compound	case	theory	remark	result
amorphous indium-gallium oxide (3:1 In:Ga)	O atom (bonded to 3 In; 3.92 Å from the defect) at an O vacancy (charge 0; the missing O was bonded to 4 In; nearest metals In at 1.9 Å, In at 2.1 Å, In at 2.3 Å, In at 3.0 Å and Ga at 3.2 Å)	r²SCAN	not checked against measurements; a learned potential made the glass; it may ionize in a larger cell; with the core hole its sign may differ	O 1s XPS binding energy shift (initial-state approximation) referenced to the mean of all O sites in the defect-free film -0.20 eV; O 1s binding energy shift in the initial-state approximation, relative to the same atom without the defect -0.09 eV
amorphous InGaZnO₄	O atom (bonded to 2 Ga and 2 Zn; to 1 Ga and 3 Zn without the defect; 3.64 Å from the defect) at interstitial H (charge -1; as a hydroxyl; nearest metals Zn at 2.4 Å, Ga at 2.5 Å, Ga at 2.5 Å, In at 2.7 Å and Zn at 3.2 Å)	r²SCAN	not checked against measurements; a learned potential made the glass; metals trap two of the electrons, and in HSE06 such forms are almost never as stable as charge +1; includes a lasting rearrangement of the glass; without the cell's charged background, about 0.2 eV higher per unit of positive charge; with the core hole its sign may differ	O 1s XPS binding energy shift (initial-state approximation) referenced to the mean of all O sites in the defect-free film 0.35 eV; O 1s binding energy shift in the initial-state approximation, relative to the same atom without the defect -0.11 eV
amorphous In-Ga-Zn oxide (In:Ga:Zn = 2:2:1)	O atom (bonded to 2 Ga and 1 Zn; 2.82 Å from the defect) at interstitial H (charge +1; as a hydroxyl; nearest metals Zn at 2.4 Å, Zn at 2.6 Å, In at 2.7 Å, In at 2.7 Å and In at 2.8 Å)	r²SCAN	not checked against measurements; a learned potential made the glass; without the cell's charged background, about 0.2 eV higher per unit of positive charge; with the core hole its sign may differ	O 1s XPS binding energy shift (initial-state approximation) referenced to the mean of all O sites in the defect-free film 0.69 eV; O 1s binding energy shift in the initial-state approximation, relative to the same atom without the defect 0.12 eV
amorphous In-Ga-Zn oxide (In:Ga:Zn = 1:3:6)	O atom (bonded to 1 Ga and 2 Zn; 2.01 Å from the defect) at interstitial H (charge -1; as a hydroxyl; nearest metals Zn at 2.5 Å, Zn at 2.6 Å, Zn at 2.7 Å, Ga at 2.8 Å and Ga at 2.8 Å)	r²SCAN	not checked against measurements; a learned potential made the glass; metals trap two of the electrons, and in HSE06 such forms are almost never as stable as charge +1; without the cell's charged background, about 0.2 eV higher per unit of positive charge; with the core hole its sign may differ	O 1s XPS binding energy shift (initial-state approximation) referenced to the mean of all O sites in the defect-free film 0.18 eV; O 1s binding energy shift in the initial-state approximation, relative to the same atom without the defect 0.21 eV
amorphous mixed oxide of indium, gallium and zinc in the atomic proportions 3:1:2	O atom (bonded to 2 In and 2 Zn; to 3 In and 1 Zn without the defect; 3.67 Å from the defect) at interstitial H (charge +1; as a hydroxyl; nearest metals Zn at 2.4 Å, In at 2.5 Å, Ga at 2.6 Å, Ga at 2.9 Å and In at 2.9 Å)	r²SCAN	not checked against measurements; a learned potential made the glass; includes a lasting rearrangement of the glass; without the cell's charged background, about 0.2 eV higher per unit of positive charge; with the core hole its sign may differ	O 1s XPS binding energy shift (initial-state approximation) referenced to the mean of all O sites in the defect-free film 0.36 eV; O 1s binding energy shift in the initial-state approximation, relative to the same atom without the defect 0.29 eV
amorphous mixed oxide of indium, gallium and zinc in the atomic proportions 2:1:1	O atom (bonded to 2 In and 1 Ga; 3.74 Å from the defect) at interstitial H (charge -1; as H on metal; nearest metals Ga at 1.9 Å, In at 2.0 Å, Zn at 2.5 Å, In at 3.0 Å and In at 3.1 Å)	r²SCAN	not checked against measurements; a learned potential made the glass; usually not the lowest form at this charge; without the cell's charged background, about 0.2 eV higher per unit of positive charge; with the core hole its sign may differ	O 1s XPS binding energy shift (initial-state approximation) referenced to the mean of all O sites in the defect-free film -0.21 eV; O 1s binding energy shift in the initial-state approximation, relative to the same atom without the defect -0.43 eV
amorphous mixed oxide of indium, gallium and zinc in the atomic proportions 1:1:2	O atom (bonded to 2 In and 2 Zn; 3.90 Å from the defect) at interstitial H (charge -1; as H on metal; nearest metals Ga at 1.6 Å, Zn at 1.9 Å, Zn at 2.3 Å, In at 3.0 Å and Zn at 3.2 Å)	r²SCAN	not checked against measurements; a learned potential made the glass; usually not the lowest form at this charge; includes a lasting rearrangement of the glass; without the cell's charged background, about 0.2 eV higher per unit of positive charge; with the core hole its sign may differ	O 1s XPS binding energy shift (initial-state approximation) referenced to the mean of all O sites in the defect-free film 0.16 eV; O 1s binding energy shift in the initial-state approximation, relative to the same atom without the defect -0.23 eV
amorphous mixed oxide of indium, gallium and zinc in the atomic proportions 4:2:3	O atom (of a hydroxyl; neighbours Zn at 2.02 Å (which has 3 O), Zn at 2.06 Å (5 O), In at 2.29 Å (5 O); H at 0.978 Å; 0.98 Å from the defect) at interstitial H (charge -1; as a hydroxyl; nearest metals Zn at 2.3 Å, Zn at 2.3 Å, Zn at 2.5 Å, In at 2.7 Å and In at 3.1 Å)	r²SCAN	not checked against measurements; a learned potential made the glass; it may ionize in a larger cell; metals trap two of the electrons, and in HSE06 such forms are almost never as stable as charge +1; without the cell's charged background, about 0.2 eV higher per unit of positive charge; with the core hole its sign may differ	O 1s XPS binding energy shift (initial-state approximation) referenced to the mean of all O sites in the defect-free film 0.84 eV; O 1s binding energy shift in the initial-state approximation, relative to the same atom without the defect 1.38 eV
amorphous mixed oxide of indium, gallium and zinc in the atomic proportions 1:3:2	O atom (bonded to 2 In, 1 Ga and 1 Zn; 3.79 Å from the defect) at an O vacancy holding one H (charge +1; as H on metal; the missing O was bonded to 1 In, 1 Ga and 1 Zn; nearest metals Zn at 1.7 Å, Ga at 2.0 Å, In at 2.6 Å, Ga at 3.1 Å and Ga at 3.2 Å)	r²SCAN	not checked against measurements; a learned potential made the glass; without the cell's charged background, about 0.2 eV higher per unit of positive charge; with the core hole its sign may differ	O 1s XPS binding energy shift (initial-state approximation) referenced to the mean of all O sites in the defect-free film 0.33 eV; O 1s binding energy shift in the initial-state approximation, relative to the same atom without the defect 0.20 eV
GeO2 on Ge(001) (model 2)	model's only O atom bonded to one Ge and one H in the amorphous GeO2 in a stack	PBEsol on HSE06 geometries	atoms' shifts narrowly missed their lab check; one small model of the interface	initial-state O 1s binding energy minus the mean value inside amorphous GeO₂ -0.51 eV
amorphous mixed oxide of indium, gallium and zinc in the atomic proportions 5:1:6	O atom (bonded to 2 In, 1 Ga and 1 Zn; 3.99 Å from the defect) at interstitial H (charge -1; as H on metal; nearest metals In at 2.1 Å, In at 2.2 Å, In at 2.2 Å, In at 2.9 Å and Zn at 2.9 Å)	r²SCAN	not checked against measurements; a learned potential made the glass; usually not the lowest form at this charge; without the cell's charged background, about 0.2 eV higher per unit of positive charge; with the core hole its sign may differ	O 1s XPS binding energy shift (initial-state approximation) referenced to the mean of all O sites in the defect-free film -0.01 eV; O 1s binding energy shift in the initial-state approximation, relative to the same atom without the defect -0.10 eV
amorphous indium-zinc oxide (1:1 In:Zn)	O atom (bonded to 3 In and 1 Zn; 3.87 Å from the defect) at interstitial H (charge -1; as a hydroxyl; nearest metals Zn at 2.4 Å, Zn at 2.4 Å, Zn at 2.5 Å, In at 2.7 Å and In at 3.0 Å)	r²SCAN	not checked against measurements; a learned potential made the glass; it may ionize in a larger cell; metals trap two of the electrons, and in HSE06 such forms are almost never as stable as charge +1; without the cell's charged background, about 0.2 eV higher per unit of positive charge; with the core hole its sign may differ	O 1s XPS binding energy shift (initial-state approximation) referenced to the mean of all O sites in the defect-free film -0.19 eV; O 1s binding energy shift in the initial-state approximation, relative to the same atom without the defect -0.14 eV
amorphous mixed oxide of indium, gallium and zinc in the atomic proportions 3:1:1	O atom (bonded to 3 In and 1 Ga; 2.95 Å from the defect) at interstitial H (charge -1; as H on metal; nearest metals In at 1.8 Å, In at 2.2 Å, Ga at 2.6 Å, In at 2.8 Å and In at 3.4 Å)	r²SCAN	not checked against measurements; a learned potential made the glass; usually not the lowest form at this charge; includes a lasting rearrangement of the glass; without the cell's charged background, about 0.2 eV higher per unit of positive charge; with the core hole its sign may differ	O 1s XPS binding energy shift (initial-state approximation) referenced to the mean of all O sites in the defect-free film 0.07 eV; O 1s binding energy shift in the initial-state approximation, relative to the same atom without the defect -0.05 eV
amorphous mixed oxide of indium, gallium and zinc in the atomic proportions 1:2:1	O atom (bonded to 1 In, 2 Ga and 1 Zn; 2.84 Å from the defect) at interstitial H (charge -1; as H on metal; nearest metals Zn at 1.7 Å, In at 2.0 Å, In at 2.6 Å, Zn at 3.0 Å and Ga at 3.1 Å)	r²SCAN	not checked against measurements; a learned potential made the glass; usually not the lowest form at this charge; without the cell's charged background, about 0.2 eV higher per unit of positive charge; with the core hole its sign may differ	O 1s XPS binding energy shift (initial-state approximation) referenced to the mean of all O sites in the defect-free film -0.17 eV; O 1s binding energy shift in the initial-state approximation, relative to the same atom without the defect -0.07 eV
amorphous indium-gallium oxide (1:1 In:Ga)	O atom (bonded to 1 In and 2 Ga; 3.71 Å from the defect) at an O vacancy holding one H (charge +1; as H on metal; the missing O was bonded to 1 In and 3 Ga; nearest metals Ga at 1.8 Å, In at 2.0 Å, Ga at 2.5 Å, Ga at 2.7 Å and Ga at 3.0 Å)	r²SCAN	not checked against measurements; a learned potential made the glass; without the cell's charged background, about 0.2 eV higher per unit of positive charge; with the core hole its sign may differ	O 1s XPS binding energy shift (initial-state approximation) referenced to the mean of all O sites in the defect-free film -0.06 eV; O 1s binding energy shift in the initial-state approximation, relative to the same atom without the defect -0.01 eV
amorphous mixed oxide of indium, gallium and zinc in the atomic proportions 10:1:1	O atom (bonded to 3 In and 1 Zn; 3.28 Å from the defect) at interstitial H (charge +1; as a hydroxyl; nearest metals In at 2.5 Å, In at 2.6 Å, In at 2.7 Å, In at 2.9 Å and In at 3.1 Å)	r²SCAN	not checked against measurements; a learned potential made the glass; includes a lasting rearrangement of the glass; without the cell's charged background, about 0.2 eV higher per unit of positive charge; with the core hole its sign may differ	O 1s XPS binding energy shift (initial-state approximation) referenced to the mean of all O sites in the defect-free film -0.05 eV; O 1s binding energy shift in the initial-state approximation, relative to the same atom without the defect 0.05 eV
amorphous Ga-Zn oxide (Ga:Zn = 2:1)	O atom (bonded to 2 Ga and 1 Zn; 2.45 Å from the defect) at an O vacancy holding two H (charge 0; as two H on metals; the missing O was bonded to 3 Ga; nearest metals Ga at 1.6 Å, Ga at 2.2 Å, Ga at 3.1 Å, Zn at 3.2 Å and Ga at 3.3 Å)	r²SCAN	not checked against measurements; a learned potential made the glass; with the core hole its sign may differ	O 1s XPS binding energy shift (initial-state approximation) referenced to the mean of all O sites in the defect-free film 0.30 eV; O 1s binding energy shift in the initial-state approximation, relative to the same atom without the defect 0.05 eV
amorphous Ga₂O₃	O atom (neighbours Ga at 1.84 Å (which has 4 O), Ga at 1.86 Å (4 O), Ga at 1.91 Å (5 O)), melt-quench model no. 1, without defects	r²SCAN	not checked against measurements; a learned potential made the glass	O 1s XPS binding energy shift (initial-state approximation) referenced to the mean of all O sites in the defect-free film -0.21 eV
amorphous indium-zinc oxide (1:5 In:Zn)	O atom (bonded to 1 In and 2 Zn; to 1 In and 3 Zn without the defect; 3.49 Å from the defect) at an O vacancy (charge 0; the missing O was bonded to 1 In and 4 Zn; nearest metals Zn at 1.7 Å, Zn at 1.7 Å, In at 2.3 Å, Zn at 2.3 Å and Zn at 2.4 Å)	r²SCAN	not checked against measurements; a learned potential made the glass; it may ionize in a larger cell; with the core hole its sign may differ	O 1s XPS binding energy shift (initial-state approximation) referenced to the mean of all O sites in the defect-free film 0.02 eV; O 1s binding energy shift in the initial-state approximation, relative to the same atom without the defect 0.03 eV